Computed values

| Formula | Space group | System | Method | Remark | Result |
|---|---|---|---|---|---|
| HfZrO4 | Pc | Ti on Hf's site next to Y on Hf's site, polar orthorhombic phase, Hf and Zr in alternate (001) planes, charge 0, spin 1/2, about C1 symmetry, nucleus: O with 1 Ti at 1.87 Å, 1 Zr at 2.25 Å and 1 Y at 2.55 Å, 2.26 Å from the atom with the most spin | r2SCAN on HSE06 geometries | a lower, rearranged state exists; in a test radical the isotropic part was over 25% off the all-electron value | a_iso(¹⁷O) -60.9 MHz; axial component of the ¹⁷O hyperfine tensor, (A∥ − A_iso)/2 -56.9 MHz |
| monoclinic hafnium oxide | - | (Nb_Hf–Ba_Hf) defect complex, charge -2, spin 1/2, about C1 symmetry, nucleus: O with 3 Hf at 2.02 to 2.38 Å, 1 O at 2.32 Å and 1 Nb at 2.38 Å, 2.38 Å from the atom with the most spin | r2SCAN on HSE06 geometries | in a test radical the isotropic part was over 25% off the all-electron value | a_iso(¹⁷O) -2.90 MHz; axial component of the ¹⁷O hyperfine tensor, (A∥ − A_iso)/2 -2.36 MHz |
| sapphire (alumina) | - | (Ga_Al–Ca_Al) defect complex, charge 0, spin 1/2, about C1 symmetry, nucleus: O with 3 Al at 1.87 to 2.00 Å, with the most spin | PBEsol on HSE06 geometries | - | a_iso(¹⁷O) -30.7 MHz; axial component of the ¹⁷O hyperfine tensor, (A∥ − A_iso)/2 -68.3 MHz; ¹⁷O nuclear quadrupole coupling e²Qq/h -6.34 MHz; spin density integrated over the atom's Voronoi cell 0.427 electrons |